We ran r²SCAN on Au2Ba6As [Pnnm, orthorhombic] and found that its density of states at the Fermi level is 0.82 per eV per atom.